compound	space group	system	functional	remark	resistivity at 300 K [μΩ cm]	measured
V3ZnC2	#194	-	r2SCAN	-	37.9	-
HfTaNbMo3	#35	-	r2SCAN	-	15.7	-
IrAl	#156	on the lattice of NiAl	r2SCAN	-	12.8	-
PtAl5	#140	-	r2SCAN	-	19.5	-
LaCuGe	#187	-	PBEsol	-	56.1	-
Ta4W5	#164	-	PBEsol	-	5.1	-
TaGeSi	#43	on the lattice of MoGeSi	r2SCAN	-	22.0	unstrained TaGeSi (P6222): resistivity = 60 μΩ cm (298 K)
Mg3Y	#139	-	PBEsol	-	29.1	-
Zr3Cu3SiGe2	#189	-	PBEsol	-	81.9	-
Ti6AgSn	P-6m2	-	PBEsol	doubtful	128.4	-
Sc2NiAl8	#123	-	r2SCAN	-	9.8	-
LaY4Au	#123	-	r2SCAN	doubtful	111.6	-